With HSE06 hybrid DFT, we obtain for ZnNi8 (I4/mmm) a volume of 11.3 Å³ per atom.
With WC, we obtain for Na2CaSiSe4 (I-42m) a volume of 26.1 Å³ per atom.
With r2SCAN meta-GGA, we obtain for Sc3B2N5 (I-4m2) a volume of 10.5 Å³ per atom.
With DFT (PBEsol), we obtain for RhPt3Cu2Al3 (Pmm2) a volume of 15.9 Å³ per atom.
With DFT (PBEsol), we obtain for AlGaInTe4 (P-421m) (ordered P-4 structure with 33% unlike-atom pairs) a volume of 32.5 Å³ per atom.
Calculations on SnHgPb3S5 (R3m) with r2SCAN meta-GGA yield a volume of 25.0 Å³ per atom.
Calculations on Pb4SnSeTe4 (I4/mmm) with SCAN+rVV10 yield a volume of 32.6 Å³ per atom.
Calculations on Cd2GePbP4 (I-4) with r2SCAN meta-GGA yield a volume of 24.7 Å³ per atom.